Task: estimate the AK13 result for MgZn2In2Se6 (space group P1) (-2% biaxial strain in the (100) plane).
Answer: calculated direct band gap 2.096 eV

Q: What does DSH give for SrGeTa2O8 (space group C2/m, #12) (with the lattice vectors of SrGeV2O8)?
A: The calculated direct band gap is 7.758 eV.